DFT-r2SCAN run on B2N2Se [P21, #4] finished: mass density = 3.05 g/cm^3, ΔE vs. competing phases = 5 meV/atom, cohesive energy = 6.00 eV per atom
r²SCAN+U run on CuMoO3 [R-3c, #167] finished: mass density = 6.42 g/cm^3, ΔE vs. competing phases = 101 meV/atom, DOS at EF = 0.27 per eV per atom
r²SCAN+rVV10 run on Ni2TeS [P4/nmm, #129] finished: mass density = 6.30 g/cm^3, ΔE vs. competing phases = 109 meV/atom, cohesive energy = 4.11 eV per atom, DOS at EF = 0.49 per eV per atom
DFT-r2SCAN run on InC [C2/m, #12] finished: mass density = 6.27 g/cm^3, cohesive energy = 4.31 eV per atom, DOS at EF = 0.255 per eV per atom
DFT-r2SCAN run on V3W5Cu2 [P4/mmm, #123] finished: mass density = 13.91 g/cm^3, ΔE vs. competing phases = 235 meV/atom, cohesive energy = 6.00 eV per atom, DOS at EF = 0.54 per eV per atom
r²SCAN+rVV10 run on SnGe2O5 [P-1, #2] finished: mass density = 6.15 g/cm^3, ΔE vs. competing phases = 48 meV/atom, cohesive energy = 4.98 eV per atom
r²SCAN+rVV10 run on Cu(OH)Br [P21/c] finished: mass density = 4.43 g/cm^3, ΔE vs. competing phases = 46 meV/atom, cohesive energy = 3.42 eV per atom
r²SCAN+rVV10 run on MgHg7Te8 [F-43m, #216] finished: mass density = 7.35 g/cm^3, ΔE vs. competing phases = 7 meV/atom, cohesive energy = 1.95 eV per atom, DOS at EF = 0.00 per eV per atom
r²SCAN+rVV10 run on SrPbAs2 [I-42d] finished: mass density = 5.89 g/cm^3, ΔE vs. competing phases = 306 meV/atom, cohesive energy = 3.27 eV per atom
DFT-r2SCAN run on BaBi2SnS6 [C2/c, #15] finished: mass density = 4.68 g/cm^3, cohesive energy = 3.61 eV per atom
DFT-r2SCAN run on Sc9C2S8 [P-1, #2] finished: mass density = 3.44 g/cm^3, ΔE vs. competing phases = -2 meV/atom, cohesive energy = 5.88 eV per atom, DOS at EF = 0.28 per eV per atom
r²SCAN+rVV10 run on La2Ni2Se5 [P21/c] finished: mass density = 6.61 g/cm^3, ΔE vs. competing phases = 63 meV/atom, cohesive energy = 4.94 eV per atom